{"formula": "monoclinic LiCsTeBr4Cl2", "sg": "C2, no. 5", "xc": "HSE06", "calculated energy gap [eV]": 3.4}
{"formula": "monoclinic MnGeSe4", "sg": "C2/m, no. 12", "case": "collinear AFM, moments changing sign from one (001) plane to the next", "xc": "HSE06", "calculated energy gap [eV]": 0.0}
{"formula": "BaLa2Nb2O9", "sg": "I4/mmm", "case": "-0.5% uniaxial strain along [100]", "xc": "HSE06", "calculated energy gap [eV]": 2.9}
{"formula": "CdAl2O4", "sg": "Imma", "case": "+4.5% biaxial strain in the (001) plane", "xc": "HSE06", "calculated energy gap [eV]": 3.4}
{"formula": "rhombohedral VS2H", "sg": "R3m, no. 160", "case": "uniaxial strain ∥ [1-100]: +3%", "xc": "r2SCAN", "calculated energy gap [eV]": 1.1}
{"formula": "Sr2Pd2Al", "sg": "Fdd2", "xc": "SCAN", "calculated energy gap [eV]": 0.0}
{"formula": "tetragonal OsRbCsCl4Br2", "sg": "I-4m2, no. 119", "xc": "MS-PBEl", "calculated energy gap [eV]": 0.0}
{"formula": "orthorhombic lithium metasilicate", "sg": "Cmc2_1, no. 36", "case": "+3.6% uniaxial deformation along [010], cell otherwise fixed", "xc": "AM05", "calculated energy gap [eV]": 4.9}